Formula, Symmetry, System, Method, Remark, Result
MnFe2CoNi2, #123, -, SOGGA, -, N(E) within ~0.2 eV of E_F 1.356 states/eV per atom; spin polarization near the Fermi level 14.60 %; maximum atom-resolved spin moment 2.226 μB
WNi2, -, "(110)-oriented film, about 11 Å thick ({111} on the underlying cubic axes)", r2SCAN, -, N(E) within ~0.2 eV of E_F 0.680 states/eV per atom
YIrGa(001) surface, #62, 3.8 Å film, PBEsol, doubtful, N(E) within ~0.2 eV of E_F 0.498 states/eV per atom
Y2Ni3Cu(10-10) surface, #194, 4.4 Å film, PBEsol, -, N(E) within ~0.2 eV of E_F 0.946 states/eV per atom